Calculated properties

the gas-phase reaction Ru(EtCp)2 + Si(NH2)4 → Ru(NHSi(NH2)3)(EtCp) + EtCpH (second reactant: a molecular model of an amino group; surface modeled: silicon nitride; EtCpH: 1-ethylcyclopentadiene) was studied in transition-state theory with Eckart tunneling on PBE0-D3(BJ)//ωB97X-D3(BJ) (remark: not checked against measurements; another of the model's groups binds in the highest saddle, which may lie too low), where its decadic logarithm of the reaction rate constant in cm³ per molecule per second at 100 °C in the high-pressure limit equals -41.1, its decadic logarithm of the reaction rate constant in cm³ per molecule per second at 200 °C in the high-pressure limit equals -35.8, its decadic logarithm of the reaction rate constant in cm³ per molecule per second at 300 °C in the high-pressure limit equals -32.3 and its decadic logarithm of the reaction rate constant in cm³ per molecule per second at 400 °C in the high-pressure limit equals -29.8.
the gas-phase reaction Mo(N(CH3)2)4 + SiH3OH → Mo(N(CH3)2)3(OSiH3) + HN(CH3)2 (second reactant: a molecular model of a lone silanol, in its smallest model; surface modeled: silica) was studied in transition-state theory with Eckart tunneling on PW6B95-D3(BJ)//ωB97X-D3(BJ) (remark: not checked against measurements; overstated, as the saddle lies below the reactants), where its decadic logarithm of the reaction rate constant in cm³ per molecule per second at 100 °C in the high-pressure limit equals -13.4, its decadic logarithm of the reaction rate constant in cm³ per molecule per second at 200 °C in the high-pressure limit equals -13.7, its decadic logarithm of the reaction rate constant in cm³ per molecule per second at 300 °C in the high-pressure limit equals -13.9 and its decadic logarithm of the reaction rate constant in cm³ per molecule per second at 400 °C in the high-pressure limit equals -14.0.
Within transition-state theory with Eckart tunneling on r²SCAN-D4//ωB97X-D3(BJ), the gas-phase ligand exchange Mo(N(CH3)2)4 + SiH2Cl2 → Mo(N(CH3)2)3Cl + SiH2ClN(CH3)2 (remark: not checked against measurements) is found to have a decadic logarithm of the reaction rate constant in cm³ per molecule per second at 100 °C in the high-pressure limit of -20.2, a decadic logarithm of the reaction rate constant in cm³ per molecule per second at 200 °C in the high-pressure limit of -19.2, a decadic logarithm of the reaction rate constant in cm³ per molecule per second at 300 °C in the high-pressure limit of -18.5 and a decadic logarithm of the reaction rate constant in cm³ per molecule per second at 400 °C in the high-pressure limit of -18.0.
the gas-phase reaction Ru(C2H5)Cp(CO) + SiH3NHSiH3 → RuH(N(SiH3)2)(C2H5)Cp(CO) (second reactant: a molecular model of an imide bridge; surface modeled: silicon nitride) was studied in transition-state theory with Eckart tunneling on r²SCAN-D4//ωB97X-D3(BJ) (remark: not checked against measurements), where its decadic logarithm of the reaction rate constant in cm³ per molecule per second at 100 °C in the high-pressure limit equals -23.1, its decadic logarithm of the reaction rate constant in cm³ per molecule per second at 200 °C in the high-pressure limit equals -21.7, its decadic logarithm of the reaction rate constant in cm³ per molecule per second at 300 °C in the high-pressure limit equals -20.7 and its decadic logarithm of the reaction rate constant in cm³ per molecule per second at 400 °C in the high-pressure limit equals -19.9.